Simulation summary

A substitutional B impurity at the Al site complexed with the N self-interstitial in AlN (charge 0, spin 1/2, about Cs symmetry, nucleus: Al with 4 N at 1.88 to 1.91 Å, 4.21 Å from the atom with the most spin, mean of 2 alike) was studied in r2SCAN on HSE06 geometries (remark: the isotropic part lacks core polarization), where its isotropic component of the aluminum-27 hyperfine interaction equals 5.75 MHz and its ²⁷Al dipolar hyperfine coupling b (A$_∥$ = a$_{iso}$ + 2b) equals 0.65 MHz.

Within DD-PBE0 on HSE06 geometries, a substitutional Mn impurity at the Al site in alpha-Al$_2$O$_3$ (charge 0, spin 2, about C1 symmetry, nucleus: Al with 6 O at 1.85 to 1.97 Å, 2.81 Å from the atom with the most spin) (remark: the isotropic part lacks core polarization) is found to have an isotropic component of the aluminum-27 hyperfine interaction of 2.35 MHz and a ²⁷Al dipolar hyperfine coupling b (A$_∥$ = a$_{iso}$ + 2b) of 0.92 MHz.